When SrBaCaNSb [Pmmm] is calculated with HSE (remark: doubtful: it includes the strain energy of another functional's geometry), the enthalpy of mixing ΔH_mix from the P4/mmm end members SrCa2NSb and SrBa2NSb is 37.46 meV per atom.